Calculated properties

BaCrO3 in P63/mmc | r2SCAN+rVV10 | enthalpy of formation: -2.7 eV/atom
Pt3Ge in I4/mcm | r2SCAN meta-GGA | enthalpy of formation: -0.3 eV/atom
Cr$_{3}$GeC in Cmcm, spin-restricted | r2SCAN meta-GGA | enthalpy of formation: 0.1 eV/atom
KCoTeCl in P4/nmm | r2SCAN+rVV10 | enthalpy of formation: -1.0 eV/atom
Ca$_{2}$PbI$_{6}$ in R-3 | r2SCAN+rVV10 | enthalpy of formation: -1.5 eV/atom
Ce$_{3}$Tl in Pm-3m | r2SCAN meta-GGA | enthalpy of formation: -0.3 eV/atom
GdRu$_{6}$SnB$_{2}$ in P4/mmm | DFT (PBE) | enthalpy of formation: -0.2 eV/atom
ScHCl in R-3m | vdW-DF3-opt2 | enthalpy of formation: -1.5 eV/atom
Ba$_{3}$SrTa$_{2}$O$_{9}$ in P-3m1 | r2SCAN meta-GGA | enthalpy of formation: -3.3 eV/atom
Cs$_{3}$NaTe in Pm-3m | DFT (PBE) | enthalpy of formation: -0.5 eV/atom
NaLu5C2O4 in C2/m | r2SCAN meta-GGA | enthalpy of formation: -2.4 eV/atom
RbSrCl₃ in I4mm | r2SCAN+rVV10 | enthalpy of formation: -2.5 eV/atom
CePtSb in P63mc | r2SCAN meta-GGA | enthalpy of formation: -1.3 eV/atom
CuFe$_{2}$O$_{4}$ (cupric ferrite) in R3m | r2SCAN+U | enthalpy of formation: -1.4 eV/atom; vs experiment: CuFe2O4 (phase not stated): formation enthalpy = -230.69 kcal/mol (single crystal, 298 K)
Nd$_{3}$Pt$_{3}$Bi$_{4}$ in R3m | r2SCAN meta-GGA | enthalpy of formation: -0.8 eV/atom
NaLiSnSe$_{2}$ in Pmn2$_{1}$ | HSEsol | enthalpy of formation: -0.9 eV/atom
K$_{2}$MnO$_{4}$ (dipotassium manganate) in C2/m | r2SCAN+U | enthalpy of formation: -1.7 eV/atom; vs experiment: K2MnO4 (orthorhombic, Pnma): formation enthalpy = -1180 kJ/mol
Ru$_{4}$SbTe$_{7}$ in Pm | vdW-DF-cx | enthalpy of formation: -0.3 eV/atom
K$_{2}$W$_{3}$Mo$_{3}$Se$_{6}$ in P-6 | r2SCAN+rVV10 | enthalpy of formation: -0.7 eV/atom
Sr$_{2}$Zn$_{2}$HfN$_{4}$ in R-3m | r2SCAN meta-GGA | enthalpy of formation: -0.9 eV/atom
MnFe$_{2}$P in I-4 | r2SCAN meta-GGA | enthalpy of formation: -0.3 eV/atom
NbBe$_{4}$Al in Cmmm, spin-restricted | r2SCAN meta-GGA | enthalpy of formation: -0.2 eV/atom
SrCa$_{2}$F$_{6}$ in P-3m1 | r2SCAN+rVV10 | enthalpy of formation: -4.3 eV/atom
RaBaSiS4 in Pnma | r2SCAN+rVV10 | enthalpy of formation: -1.9 eV/atom